DFT results

formula	case	functional	remark	Gibbs free energy at 25 °C of adduct intermediate Int1 referenced to the infinitely separated reactants [kJ mol⁻¹]
aqueous-phase H2O2 oxidation of the SiH2(OH)-Si(SiH3)3 cluster model of Si at its Si-Si bond	3 further explicit waters, etchant at 1 mol/L, multistep oxidation	PBE0-D3(BJ)/SMD//B3LYP-D4	this method missed its lab check; a structure keeps a stray imaginary mode	65.6